hexagonal AlWN2 (P-6m2, no. 187), at the lattice parameters of VWN2
functional: WC
density of states N(E) averaged over approximately EF ± 0.4 eV: 0.345 states/eV per atom

xifengite (Fe5Si3), (0001) plane strained biaxially by -2%
functional: GGA-PBE
density of states N(E) averaged over approximately EF ± 0.4 eV: 0.860 states/eV per atom
spin polarisation near the Fermi level: -40.69 %
largest on-site spin moment: 1.775 Bohr magnetons
energy difference ΔE with respect to the unstrained lattice: 11.50 meV/atom
avg. in-plane stress (+ = tension): -8.945 GPa
lab value: unstrained Fe5Si3 (D8_8 (Mn5Si3 type), P63/mcm): ordered moment = 1.05 μB (for Fe, 0 K, 4d site)

monoclinic Sn4Ge3Si5 (Cm, no. 8), (010) plane strained biaxially by +1%
functional: revPBE
density of states N(E) averaged over approximately EF ± 0.4 eV: 0.065 states/eV per atom
energy difference ΔE with respect to the unstrained lattice: 2.012 meV/atom
avg. in-plane stress (+ = tension): 1.055 GPa

trigonal ordered Sn0.625Si0.375 (P3m1, no. 156)
functional: GGA-PBEsol
density of states N(E) averaged over approximately EF ± 0.4 eV: 0.164 states/eV per atom

monoclinic ordered Hf0.25Zr0.25Ti0.5Si0.5Ge0.5 (Pm, no. 6), biaxially strained by -3% in the (100) plane, cell otherwise fixed
functional: r²SCAN
density of states N(E) averaged over approximately EF ± 0.4 eV: 0.323 states/eV per atom
energy difference ΔE with respect to the unstrained lattice: 35.83 meV/atom
avg. in-plane stress (+ = tension): -12.12 GPa

hexagonal Ti3AlB2 (P63/mmc, no. 194)
functional: PBE+SOC
density of states N(E) averaged over approximately EF ± 0.4 eV: 0.669 states/eV per atom

cubic divanadium carbide (Fd-3m, no. 227)
functional: RPBE
density of states N(E) averaged over approximately EF ± 0.4 eV: 0.937 states/eV per atom

hexagonal Hf2ZrMoN4 (P-6m2, no. 187), P-6m2 configuration, 0% heteroatomic pairs
functional: LDA
density of states N(E) averaged over approximately EF ± 0.4 eV: 0.401 states/eV per atom